Within LDA, PtAu2 (space group P-3m1) is found to have a D(E) averaged from about 0.2 eV below to about 0.2 eV above E_F of 0.401 states/eV per atom and an average v_F of 8.202 10⁵ m/s. Within PBEsol, HfPdAuGa (space group F-43m) is found to have a D(E) averaged from about 0.2 eV below to about 0.2 eV above E_F of 0.407 states/eV per atom, an average v_F of 6.445 10⁵ m/s, a C11 of 157.2 GPa, a C12 of 166.7 GPa, a C44 of 28.50 GPa and a polarization-averaged intraband plasma energy of 5.324 eV. Ru6GeSi2 (space group P-62m) was studied in OFR2, where its D(E) averaged from about 0.2 eV below to about 0.2 eV above E_F equals 0.871 states/eV per atom. La2YHf (space group Pmmm) was studied in rev-vdW-DF2, where its D(E) averaged from about 0.2 eV below to about 0.2 eV above E_F equals 1.244 states/eV per atom and its average v_F equals 3.200 10⁵ m/s. Within optB86b-vdW, MoBiAs (space group C2/m) is found to have a D(E) averaged from about 0.2 eV below to about 0.2 eV above E_F of 0.722 states/eV per atom. Within EV93, Hf2WSSe5 (space group P3m1) is found to have a D(E) averaged from about 0.2 eV below to about 0.2 eV above E_F of 0.219 states/eV per atom. LaPtIn3 (space group I4mm) was studied in r2SCAN, where its D(E) averaged from about 0.2 eV below to about 0.2 eV above E_F equals 0.457 states/eV per atom. Within HSE06, Ti2PtSi2 (space group P4/mbm) is found to have a D(E) averaged from about 0.2 eV below to about 0.2 eV above E_F of 0.402 states/eV per atom.